DFT results

Compound & Case & Method & Remark & Result \\
\hline
hydrogen-covered silicon (001)-2×1 surface with its in-plane lattice parameter changed by +3.0% & reaction Si3H8(g) + H* → SiH3* + Si2H6(g) (exchange with a surface group; the molecule's Si atom gives one of its own H atoms to the leaving group, and takes the surface's) at a surface Si atom, 2.51 nm² slab cell & transition-state theory on r2SCAN+rVV10 & not checked against measurements & base-10 logarithm of the per-site rate (s⁻¹, per free site) of barrier crossing from the gas at 1 Torr and 400 °C -10.1; base-10 logarithm of the per-site rate (s⁻¹, per free site) of barrier crossing from the gas at 1 Torr and 600 °C -7.5; base-10 logarithm of the per-site rate (s⁻¹, per free site) of barrier crossing from the gas at 1 Torr and 800 °C -5.8; base-10 logarithm of the per-site rate (s⁻¹, per free site) of barrier crossing from the gas at 1 Torr and 1000 °C -4.6; base-10 logarithm of the rate constant (s⁻¹) at 400 °C, with the adsorbed state as the initial state -1.3; base-10 logarithm of the rate constant (s⁻¹) at 600 °C, with the adsorbed state as the initial state 1.9 \\
slab of Si$_{0.5}$Ge$_{0.5}$(100) with OH and H bonded to the Si and Ge atoms of each dimer, respectively, on alternating sides of the row & etch step (*Ge)(*GeH)(*Si)Si(OH) + HBr(g) → (*Ge)(*GeH)(*Si)SiBr + H2O(g) (HBr replacing OH), attack on the 1.66 Å bond of Si, initial distances to O, Si, Ge and Ge of 1.66, 2.36, 2.40 and 2.47 Å respectively, 1.22 nm² slab cell & transition-state theory on r2SCAN+rVV10 & this method missed its lab check on barriers; one random arrangement of the alloy & log10 reaction rate (s⁻¹ per free site, from gas, 1 Torr, 25 °C) -3.4; log10 reaction rate (s⁻¹ per free site, from gas, 1 Torr, 250 °C) -1.1; log10 reaction rate (s⁻¹ per free site, from gas, 1 Torr, 600 °C) 0.2; log10 of the forward rate constant (s⁻¹) at 25 °C, starting from the adsorbed reactant -0.4; log10 of the forward rate constant (s⁻¹) at 250 °C, starting from the adsorbed reactant 5.0; log10 of the forward rate constant (s⁻¹) at 600 °C, starting from the adsorbed reactant 7.9 \\